Computed values

Q: What does r2SCAN+rVV10 give for CsHf12B16Bi7 (P3m1)?
A: The compression modulus is 58 GPa.

Task: estimate the DFT (r2SCAN) result for rhombohedral HfMnO3 (R-3).
Answer: compression modulus 161 GPa

Task: estimate the DFT (r2SCAN) result for BaCaPd4Si4 (Pmma).
Answer: compression modulus 86 GPa

Q: What does DFT (r2SCAN) give for Y2WO6 (P321)?
A: The compression modulus is 103 GPa.